{"compound": "cubic SrF₂", "space_group": "No. 225", "method": "r²SCAN", "remark": "without LO-TO splitting", "highest zone-center phonon frequency [cm⁻¹]": 288, "measured": "highest zone-centre phonon = 383 cm⁻¹ (fluorite, 300 K)"}